| crystal | space group | system | functional | remark | net magnetic moment [μB/atom] |
|---|---|---|---|---|---|
| Co3 Mo1 (100) surface | No. 59 | 8.0 Å film | r²SCAN | doubtful | 0.7 |